DFT results

the aqueous equilibrium C5H8O2 ⇌ C5H7O2⁻ + H⁺, ligand, in any protonation state: acetylacetonate; ωB97M-V/SMD//B3LYP-D4 with no outer waters and a literature proton hydration energy (remark: this method missed its lab check; the method's mean absolute error on like measurements is 3.0 log units); pKa (25 °C) 12.7; ΔG° of reaction at 25 °C 72.5 kJ/mol
Zn (single atom) / free-standing pristine 1L 1T-SnS2; rev-vdW-DF2 on r2SCAN+rVV10 geometries (remark: not checked against measurements; may not be converged); penetration barrier through the sheet from the landing site 3.20 eV
F-43m SiGe with [P_Ge] = 1.5×10²¹ cm⁻³ (6.25% of Ge sites), ordered alloy, neutral dopants in a periodic supercell, undoped r2SCAN lattice parameters, without SOC; LAK on r2SCAN geometries (remark: the same calculation in HSE06 missed its lab check; the sampled k-points may miss some valleys); height of the Fermi level above the valence band top 1.446 eV; conduction-electron optical mass m_opt 0.416 mₑ; unscreened plasma frequency 2.20 eV
freestanding Hf0.5Zr0.5O2 membrane with (111) faces and 3 cation layers, derived from the polar oIII polymorph (Pca2_1), polar axis c, Hf and Zr in alternate planes, in-plane lattice relaxed, with areas as cut, bare; r2SCAN on r2SCAN+rVV10 geometries (remark: not checked against measurements; includes the effect of the field from its faces' net charge); surface excess energy per unit area relative to the parent crystal, averaged over both sides 1.298 J/m²; energy with respect to the bulk monoclinic (P21/c) phase 667.3 meV per cation